Task: estimate the r2SCAN meta-GGA result for a neutral O self-interstitial (O_{i}) in Ba2CuWO6 (#139) (supercell of 30 atoms).
Answer: total spin moment per cell 3 Bohr magnetons and highest spin moment of any atom 0.795 Bohr magnetons

Task: estimate the r²SCAN+rVV10 result for the (110) surface of LaYNi2Ge4 (#38) (5.9 Å thick film).
Answer: N(E) within ~0.2 eV of EF 0.452 states/eV per atom